DFT results

formula  system  theory  remark  result
gas-phase reaction Sn(SH)4 → Sn(SH)3 + SH  -  ωB97M(2)//PBE0-D3(BJ)  not checked against measurements  BDE at 298 K 289.0 kJ/mol
the gas-phase reaction MgHCl → MgCl + H  -  ωB97M-V//PBE0-D3(BJ)  not checked against measurements  BDE at 298 K 299.3 kJ/mol; ΔrG (298 K, 1 bar) 267 kJ/mol; ΔrG (500 K, 1 bar) 245 kJ/mol; ΔrG (700 K, 1 bar) 222 kJ/mol
the gas-phase reaction Ru(vtms)(CO)4 → Ru(vtms)(CO)3 + CO  vtms: vinyltrimethylsilane  ωB97M-V//PBE0-D3(BJ)  this method missed its lab check  BDE at 298 K 115.7 kJ/mol; ΔrG (298 K, 1 bar) 72 kJ/mol; ΔrG (500 K, 1 bar) 42 kJ/mol; ΔrG (700 K, 1 bar) 11 kJ/mol
gas-phase reaction AlCl → Al + Cl  -  PBE0-D3(BJ)  not checked against measurements  BDE at 298 K 497.5 kJ/mol; reaction entropy at 298 K and 1 bar 102 J/(mol K)
the gas-phase reaction Ga(OEt)3 → Ga(OEt)2 + OEt  -  r2SCAN-D4//PBE0-D3(BJ)  not checked against measurements  BDE at 298 K 336.3 kJ/mol
gas-phase reaction Cu(NH2) → Cu + NH2  -  ωB97M(2)//PBE0-D3(BJ)  not checked against measurements  BDE at 298 K 264.9 kJ/mol
gas-phase reaction Rh(acac)(C4H6) → Rh(C4H6) + acac  C4H6: butadiene, acac: acetylacetonato  CCSD(T)//PBE0-D3(BJ)  not checked against measurements  BDE at 298 K 445.1 kJ/mol
gas-phase reaction Sn(NMe2)4 → Sn(NMe2)3 + NMe2  -  CCSD(T)//PBE0-D3(BJ)  not checked against measurements  BDE at 298 K 243.3 kJ/mol
the gas-phase reaction Zr(OtBu)4 → Zr(OtBu)3 + OtBu  -  ωB97M(2)//PBE0-D3(BJ)  not checked against measurements  BDE at 298 K 486.0 kJ/mol
gas-phase reaction Sn(SiH3)Cl3 → Sn(SiH3)Cl2 + Cl  -  ωB97M(2)//PBE0-D3(BJ)  -  BDE at 298 K 365.7 kJ/mol
the gas-phase reaction SiMe3(dmae) → SiMe3 + dmae  dmae: 2-dimethylaminoethoxo  PBE0-D3(BJ)  not checked against measurements  BDE at 298 K 450.1 kJ/mol; reaction entropy at 298 K and 1 bar 195 J/(mol K)
gas-phase reaction ReBr(CO)5 → Re(CO)5 + Br  -  r2SCAN-D4//PBE0-D3(BJ)  -  BDE at 298 K 295.4 kJ/mol